Calculated properties

compound  system  functional  remark  initial-state In 1s binding energy relative to the average for indium in the defect-free film [eV]  In 1s binding energy shift in the initial-state approximation, relative to the same atom without the defect [eV]
a-In-Zn-O (cation ratio In:Zn = 2:1)  In atom (bonded to 5 O and 1 H; to 4 O without the defect; 1.89 Å from the defect) at an O vacancy holding two H (charge 0; as two H on metals; the missing O was bonded to 2 In and 2 Zn; nearest metals Zn at 2.1 Å, In at 2.3 Å, In at 2.5 Å, In at 3.0 Å and Zn at 3.3 Å)  r2SCAN meta-GGA  not checked against measurements; a learned potential made the glass; includes a lasting rearrangement of the glass; with the core hole its sign may differ  0.06  -0.23
amorphous 10:1:1 indium-gallium-zinc oxide  In atom (bonded to 6 O; 2.40 Å from the defect) at interstitial H (charge -1; as a hydroxyl; nearest metals In at 2.4 Å, In at 2.7 Å, In at 2.8 Å, Ga at 2.9 Å and In at 3.4 Å)  r2SCAN meta-GGA  not checked against measurements; a learned potential made the glass; the structure isn't a minimum in HSE06; it may ionize in a larger cell; metals trap two of the electrons, and in HSE06 such forms are almost never as stable as charge +1; includes a lasting rearrangement of the glass; without the cell's charged background, about 0.2 eV higher per unit of positive charge; with the core hole its sign may differ  0.34  0.33
a-In-Ga-O (cation ratio In:Ga = 3:1)  In atom (bonded to 5 O; 3.57 Å from the defect) at interstitial H (charge -1; as a hydroxyl; nearest metals Ga at 2.4 Å, In at 2.6 Å, In at 2.7 Å, In at 2.8 Å and In at 2.9 Å)  r2SCAN meta-GGA  not checked against measurements; a learned potential made the glass; metals trap two of the electrons, and in HSE06 such forms are almost never as stable as charge +1; includes a lasting rearrangement of the glass; without the cell's charged background, about 0.2 eV higher per unit of positive charge; with the core hole its sign may differ  -0.17  -0.15
a-In-Zn-O (cation ratio In:Zn = 5:1)  In atom (bonded to 6 O; 2.61 Å from the defect) at interstitial H (charge -1; as a hydroxyl; nearest metals In at 2.5 Å, In at 2.6 Å, In at 2.6 Å, In at 2.8 Å and In at 2.9 Å)  r2SCAN meta-GGA  not checked against measurements; a learned potential made the glass; it may ionize in a larger cell; metals trap two of the electrons, and in HSE06 such forms are almost never as stable as charge +1; without the cell's charged background, about 0.2 eV higher per unit of positive charge; with the core hole its sign may differ  -0.49  0.15
am-InGaZnO4  In atom (with a share of the trapped electrons; neighbours O at 2.16, 2.24, 2.25 and 2.54 Å; nearest metal In at 2.90 Å; 1.76 Å from the defect) at an O vacancy holding one H (charge -1; as H on metal; the missing O was bonded to 2 In and 1 Zn; nearest metals In at 1.8 Å, In at 1.9 Å, Zn at 2.2 Å, Ga at 2.8 Å and Ga at 3.0 Å)  r2SCAN meta-GGA  not checked against measurements; a learned potential made the glass; the structure isn't a minimum in HSE06; it may ionize in a larger cell; metals trap two of the electrons, and in HSE06 such forms are almost never as stable as charge +1; without the cell's charged background, about 0.2 eV higher per unit of positive charge; with the core hole its sign may differ  0.30  0.33
amorphous 3:2:1 indium-gallium-zinc oxide  In atom (neighbours O at 2.10, 2.10, 2.15, 2.17 and 2.43 Å; H at 1.87 Å; nearest metal In at 3.12 Å; 1.87 Å from the defect) at an O vacancy holding one H (charge -1; as H on metal; the missing O was bonded to 3 In; nearest metals In at 1.9 Å, In at 2.0 Å, In at 2.4 Å, In at 3.0 Å and Ga at 3.5 Å)  r2SCAN meta-GGA  not checked against measurements; a learned potential made the glass; metals trap two of the electrons, and in HSE06 such forms are almost never as stable as charge +1; without the cell's charged background, about 0.2 eV higher per unit of positive charge; with the core hole its sign may differ  -0.26  -0.45
a-In-Ga-O (cation ratio In:Ga = 2:1)  In atom (neighbours O at 2.06, 2.11, 2.17 and 2.24 Å; H at 1.88 Å; nearest metal Ga at 3.22 Å; 1.88 Å from the defect) at an O vacancy holding two H (charge 0; as two H on metals; the missing O was bonded to 4 In; nearest metals In at 2.2 Å, In at 2.2 Å, In at 2.3 Å, In at 2.4 Å and Ga at 3.7 Å)  r2SCAN meta-GGA  not checked against measurements; a learned potential made the glass; with the core hole its sign may differ  0.03  0.01
amorphous 4:1:1 indium-gallium-zinc oxide  In atom (bonded to 6 O; 3.11 Å from the defect) at interstitial H (charge -1; as H on metal; nearest metals In at 1.8 Å, In at 2.1 Å, Zn at 3.0 Å, In at 3.1 Å and In at 3.4 Å)  r2SCAN meta-GGA  not checked against measurements; a learned potential made the glass; usually not the lowest form at this charge; without the cell's charged background, about 0.2 eV higher per unit of positive charge; with the core hole its sign may differ  0.06  0.07